[r2SCAN] ZrAuCu3Ni in R3m: energy relative to the composition-weighted average of ZrAuCu4 and ZrAuNi4 in their F-43m forms = -0.387 meV atom⁻¹
[PBEsol] KCd2Zn2As3 in R-3m: frequency of the lowest Γ-point optical mode (negative values denote imaginary frequencies) = 20.77 cm⁻¹
[HSEsol] Zr4WZn3 in P4/mmm: D(E) averaged from about 0.2 eV below to about 0.2 eV above E_F = 0.507 states/eV per atom
[HSE06] NbMoCo4 in R-3m: D(E) averaged from about 0.4 eV below to about 0.4 eV above E_F = 0.520 states/eV per atom, electron spin polarization in an energy window around E_F = 19.33 %, highest spin magnetic moment among all atomic sites = 2.019 Bohr magnetons